Computed values

TiVSbO6 (space group P-42_1m); r2SCAN+U (remark: the magnetic order is undecided); magnetic moment per atom: 0.0 μB/atom
MgPdIn (space group F-43m); r2SCAN; ΔE_f: -0.5 eV/atom
Na3GaO2(O2) (space group P-1), (100) facet; r2SCAN; surface energy per unit area: 0.4 J/m²
Ga3Al5Sb8 (space group P-4), interstitial hydrogen (H_i); r2SCAN+rVV10, against HSE06's band edges; donor ionisation energy (E_C − E_D): 0.98 eV; acceptor level above the VBM: 0.45 eV; energy separation between the deepest defect level and the nearest band edge: 0.45 eV; formation energy of interstitial H⁺ with the Fermi level at the valence band maximum: 1.44 eV
wurtzite mercury sulfide (space group P6_3mc); r2SCAN+rVV10; bulk modulus K: 62 GPa [experiment: HgS (phase not stated): bulk modulus = 68.6 GPa]
PdZn15Sn16As8P24 (space group P1); r2SCANh; theoretical band-gap energy: 0.3 eV
La2Ta2O7I2 (space group P4_2/m); HSE06; theoretical minimum vertical gap between the valence and conduction bands: 2.25 eV
KNb3O8 (space group Cmcm); r2SCAN; bulk modulus K: 68 GPa
(10-15) Hf7B10N2 surface (space group P-6m2); r2SCAN; surface energy per unit area: 2.9 J/m²
ScZr7C8 (space group Fm-3m); r2SCAN; density: 6.21 g/cm³; energy relative to the most stable decomposition products: 19 meV/atom; E_coh: 7.48 eV/atom; electronic DOS g(E_F): 0.20 per eV per atom
RbLa2InGeTe2 (space group P63/mmc), (10-13) surface; r2SCAN+rVV10; work function Φ: 3.2 eV
CsKGa2O(BO3)2 (space group P-31c); r2SCAN; ΔE_f: -2.3 eV/atom
LiFeTiO4 (space group Pnma); r2SCAN+U; density: 3.82 g/cm³; energy relative to the most stable decomposition products: 107 meV/atom
Ti3C2O (space group P-3m1); r2SCAN; volume: 10 Å³ per atom
Mg2GaGe2P5 (space group C222_1); r2SCAN; magnetic moment per atom: 0.0 μB/atom
Zr3Ge5 (space group Cmcm); r2SCAN; volume: 18 Å³ per atom